CuS$_{2}$C$_{2}$O$_{6}$F$_{6}$ (P$\bar{1}$), -0.5% uniaxial strain along [010]
functional: LDA+U
magnetization M: 0.06 μ_B/atom

Co$_{3}$Ir (Imm2)
functional: DFT-LDA
magnetization M: 1.01 μ_B/atom

C$_{10}$H$_{14}$FeN$_{4}$O$_{12}$ (P$\bar{1}$)
functional: PBEsol+SOC
magnetization M: 0.10 μ_B/atom

BiMn$_{2}$Na$_{3}$O$_{6}$ (C2/m)
functional: PBE0-1/3
magnetization M: 0.00 μ_B/atom

ZnSm$_{2}$Si (P4/mmm)
functional: rVV10+U
magnetization M: 3.07 μ_B/atom

TiMoTe$_{4}$ (P2/m), on the lattice of HfTiTe4
functional: vdW-DF-cx
magnetization M: 0.25 μ_B/atom

manganese metagermanate (R32)
functional: DFT-LDA
remark: not the ground state
magnetization M: 1.00 μ_B/atom

Ni$_{14}$PtFe (Amm2), -2.25% biaxial strain in the (100) plane
functional: DFT (r2SCAN)
magnetization M: 0.87 μ_B/atom

Al$_{4}$Co$_{5}$Ti (P4/mmm), +2% uniaxial strain along [110]
functional: DFT (r2SCAN)
remark: doubtful
magnetization M: 0.11 μ_B/atom

Pd$_{5}$Pt$_{2}$Fe$_{2}$Mn (P4mm)
functional: DFT (PBEsol)
magnetization M: 1.17 μ_B/atom

Zr$_{2}$Pr$_{2}$O$_{5}$S$_{2}$ (I4/mmm), +3% biaxial strain in the (001) plane, other dimensions held
functional: hybrid DFT (HSE06)
magnetization M: 0.36 μ_B/atom

CoIr (P3m1)
functional: DFT (PBEsol)
magnetization M: 0.79 μ_B/atom

NiMn$_{7}$ (Im$\bar{3}$m)
functional: DFT (r2SCAN)
magnetization M: 3.46 μ_B/atom

GaFe$_{2}$AgTe$_{4}$ (Aem2)
functional: hybrid DFT (HSE06)
remark: not the ground state
magnetization M: 1.00 μ_B/atom

NiCoCaGe$_{2}$ (I$\bar{4}$m2)
functional: DFT-LDA
magnetization M: 0.00 μ_B/atom

InGaFe (Pmmm), on the lattice of FeGaAl
functional: DFT (r2SCAN)
magnetization M: 0.53 μ_B/atom